r²SCAN gives YAu8Al2 (C2/m) an imaginary part of the interband dielectric function at 3 eV of 9.7 and an imaginary part of the interband dielectric function at 5 eV of 5.7.
r²SCAN predicts that Ti3SiCN (P-3m1) has an imaginary part of the interband dielectric function at 0.5 eV of 58, an imaginary part of the interband dielectric function at 0.75 eV of 50, an imaginary part of the interband dielectric function at 1 eV of 51, an imaginary part of the interband dielectric function at 1.25 eV of 41, an imaginary part of the interband dielectric function at 1.5 eV of 31 and an imaginary part of the interband dielectric function at 2 eV of 19.
r²SCAN predicts that LaBiO3 (C2/c) has a shear modulus G of 20.7 GPa, an E of 54.5 GPa, a Poisson's ratio of 0.32, a mass density of 6.83 g/cm³, an inverse volume compressibility of 45.3 GPa and a universal anisotropy factor A_U of 1.9.
r²SCAN predicts that Dy3BeCrS7 (P63) has an ab-plane effective electron mass of 9.2 m_0 and a c-axis electron effective mass of 1.4 m_0.